cubic Ta-Co-Zn compound TaCoZn2 (Fm-3m, cubic) by r2SCAN => flat-surface solar absorptance 44 %, visible light transmittance of a film 200 nm thick 0.00 %, −ε_1/ε_2 at 555 nm 0.00, R at 555 nm 51 %